DFT-HSE06 predicts that a pair made of gallium-site aluminum and a native nitrogen interstitial in GaN (charge +2, spin 1/2, about C1 symmetry, nucleus: Ga with 4 N at 1.94 to 1.96 Å, 3.95 Å from the atom with the most spin) (remark: the isotropic part lacks core polarization) has a ⁶⁹Ga A-tensor eigenvalue of least magnitude of -6.82 MHz, a ⁶⁹Ga principal hyperfine coupling constant (second largest in magnitude) of -8.10 MHz and a largest-magnitude principal value of the ⁶⁹Ga hyperfine tensor of -8.45 MHz.